Compound & Symmetry & Method & Remark & Result \\
\hline
orthorhombic Ta3GeN & Cmcm & r2SCAN & - & density 14.66 g/cm³; energy above competing phases 90 meV/atom; cohesive energy 7.21 eV/atom; states at Fermi level 0.35 per eV per atom \\
Rb3Au3I8 & C2/c & HSE06 & - & computed band gap 1.32 eV \\
DyPt3Si2 & C2/m & r2SCAN & - & shear modulus 65 GPa; Young's modulus 173 GPa \\
orthorhombic ZrTi2O(021) slab & Cmmm & RPBE & - & adsorption energy of H by RPBE -1.045 eV \\
cubic BaZrO3(210) slab & - & r2SCAN+rVV10 & - & surface energy 1.65 J/m² \\
monoclinic Bi7O5F11 & C2 & r2SCAN & - & bulk modulus 66 GPa \\
perovskite BiInO3 & Pna21 & r2SCAN & - & electronic permittivity by r2SCAN 5.45 \\
La2Pt2Bi & P4/mbm & r2SCAN & - & formation energy -1.19 eV per atom \\
tetragonal CuBe2AlTe4 & I-42m & r2SCAN+rVV10 & - & bulk modulus 60 GPa \\
rhombohedral Li6Cu7(0001) slab & R-3m & r2SCAN & on (0001), with the saddle 0.64 eV below the gas & barrier to splitting gaseous H2O in r2SCAN 0.00 eV \\
hexagonal Ca3Au2Pb3 & P-62m & r2SCAN & - & shear modulus 23 GPa; Young's modulus 59 GPa \\
hexagonal GdZnGe & P63/mmc & r2SCAN+rVV10 & - & surface energy of the lowest termination of the easiest face 1.36 J/m² \\